Task: estimate the GGA-PBEsol result for Al6 Si5 (R-3c, no. 167) (-0.8% biaxial strain parallel to (0001)).
Answer: V/N 18.8 Å³/atom

Task: estimate the r²SCAN result for Ag1 Ga1 Hg2 O4 (I-42m, no. 121).
Answer: V/N 15.5 Å³/atom

Task: estimate the LDA+U result for CuSnO3 (Pnma).
Answer: calculated bandgap energy 1.11 eV

Q: What does MACE-MPA-0+D3(BJ) (machine-learned potential) give for As1 K1 P2 Zn4 (P4/mmm, no. 123)?
A: The V/N is 20.5 Å³/atom.

Q: What does GGA-PBEsol give for Ti2IrRh3Sn2 (C222)?
A: The formation energy from the elements is -0.73 eV/atom.

Task: estimate the SOGGA result for Fe1 In1 Ir1 Zr1 (F-43m, no. 216) (lattice fixed to that of TiFeIrIn).
Answer: calculated bandgap energy 0.00 eV

Q: What does HSE give for Al3 In1 P1 Sb3 (R3m, no. 160) (under uniaxial strain of -2% in the [11-20] direction)?
A: The calculated minimum vertical band gap is 0.935 eV, the strain energy is 3.229 meV atom⁻¹ and the tension-positive uniaxial stress is -1.837 GPa.

Task: estimate the PET-OMAD-S (machine-learned potential) result for Hf1 Pd1 Si1 (C2/m, no. 12) (remark: without LO-TO splitting).
Answer: highest Γ-point phonon frequency 462 1/cm

Q: What does WC give for ZrTe (zirconium monotelluride) (P-6m2, no. 187)?
A: The DOS within ~0.2 eV of E_F is 0.169 states/eV per atom and the Fermi velocity averaged over the Fermi surface is 2.685 10⁵ m/s.

Q: What does r²SCAN give for Al2 As1 P1 (P3m1, no. 156) ((0001) in-plane biaxial strain of +2.4%, no out-of-plane cell relaxation)?
A: The strain energy is 15.40 meV atom⁻¹ and the mean in-plane stress (negative in compression) is 4.525 GPa.

Task: estimate the r²SCAN result for Ag3 Fr1 S2 (P-3m1, no. 164).
Answer: formation energy from the elements -0.53 eV/atom

Q: What does SCAN0 give for Ag1 La1 Li2 P2 (P-3m1, no. 164)?
A: The calculated bandgap energy is 1.68 eV.